Q: What does r²SCAN+rVV10 give for a shorted capacitor of wurtzite AlN (0001) between Ru(0001) electrodes (8 cation planes thick, hcp Ru strained to fit the film, abrupt single-domain model, with 1/3 H added for each outermost cation at its top interface, polarized away from the top interface, at the interface that the polarization points toward) (remark: not checked against measurements)?
A: The d(outermost film cations–first electrode plane) is 2.49 Å, the first-layer buckling of the electrode is 0.04 Å, the total Bader charge in the interface-side half of the electrode slab is -5.56 e/nm², the mean Bader charge on the outermost nitrogen atoms of the film is -2.38 e and the maximum protrusion of film nitrogen beyond the film's outermost cations is -0.62 Å.

Q: What does r²SCAN+rVV10 give for a shorted FeCAP made of (001)-oriented Pca21 HfO₂ and W(110) electrodes (8 cation planes thick, bcc W strained to fit the film, abrupt single-domain model, polarization counted from cubic fluorite, with 1 O removed for each outermost cation at its top interface, polarized away from the top interface, at the interface that the polarization points toward) (remark: not checked against measurements)?
A: The d(outermost film cations–first electrode plane) is 2.54 Å, the first-layer buckling of the electrode is 0.35 Å, the total Bader charge in the interface-side half of the electrode slab is -0.23 e/nm², the mean Bader charge on the outermost oxygen atoms of the film is -1.26 e and the maximum protrusion of film oxygen beyond the film's outermost cations is 0.85 Å.

Q: What does r²SCAN+rVV10 give for a metal-ferroelectric-metal stack of (001)-oriented Pca2_1 Hf₀.₅Zr₀.₅O₂ and Si-terminated CoSi₂(001) at zero bias (8 cation planes thick, ordered alloy, fluorite-type CoSi2 strained to fit the film, abrupt single-domain model, polarization counted from cubic fluorite, with 1/2 N added for each outermost cation at its top interface, polarized away from the top interface, at the interface that the polarization points away from) (remark: not checked against measurements; the electrode is strained by up to 5.1%)?
A: The d(outermost film cations–first electrode plane) is 2.98 Å, the first-layer buckling of the electrode is 0.23 Å, the total Bader charge in the interface-side half of the electrode slab is 12.19 e/nm², the mean Bader charge on the outermost nitrogen atoms of the film is -2.17 e, the mean Bader charge on the outermost oxygen atoms of the film is -1.48 e and the maximum protrusion of film nitrogen beyond the film's outermost cations is 2.12 Å.

Q: What does r²SCAN+rVV10 give for (0001)-oriented wurtzite Al₀.₆₇Sc₀.₃₃N between short-circuited titanium-terminated TiN(111) electrodes (8 cation planes thick, ordered alloy with zigzag chains of the rarer cation, rock-salt TiN strained to fit the film, abrupt single-domain model, with Nb in place of the metal of the electrode's first plane at its top interface, polarized away from the top interface, at the interface that the polarization points toward) (remark: not checked against measurements; the electrode is strained by up to 5.6%)?
A: The d(outermost film cations–first electrode plane) is 2.59 Å, the first-layer buckling of the electrode is 0.24 Å, the total Bader charge in the interface-side half of the electrode slab is -0.06 e/nm², the mean Bader charge on the outermost nitrogen atoms of the film is -2.23 e and the maximum protrusion of film nitrogen beyond the film's outermost cations is -0.52 Å.

Task: estimate the r²SCAN+rVV10 result for a shorted capacitor of wurtzite Al0.67Sc0.33N (0001) between Pt(111) electrodes (8 cation planes thick, ordered alloy with zigzag chains of the rarer cation, fcc Pt strained to fit the film, abrupt single-domain model, with Ru in place of the metal of the electrode's first plane at its top interface, polarized away from the top interface, at the interface that the polarization points away from) (remark: not checked against measurements; an electrode reconstructed).
Answer: d(outermost film cations–first electrode plane) 2.51 Å, first-layer buckling of the electrode 0.31 Å, total Bader charge in the interface-side half of the electrode slab 2.12 e/nm², mean Bader charge on the outermost nitrogen atoms of the film -1.90 e and maximum protrusion of film nitrogen beyond the film's outermost cations 0.76 Å